First-principles data

According to r2SCAN, LaYScGaC in Pmmm (+0.8% biaxial strain in the (001) plane) has a longest Sc bond length in the first coordination shell of 2.287 angstrom and a perpendicular strain ε_⊥ along the (001) normal of -0.432 %. At the r2SCAN level, HfSc2PdCu2Zn3 in Amm2 shows a longest Sc bond length in the first coordination shell of 3.389 angstrom. At the r2SCAN level, LaSc2Si4 in Immm shows a longest Sc bond length in the first coordination shell of 2.890 angstrom. According to PBEsol, Sc3Fe2RuSi3 in Amm2 has a longest Sc bond length in the first coordination shell of 2.924 angstrom.